## B2NP [P3m1]
N12 results
bulk elastic modulus: 224 GPa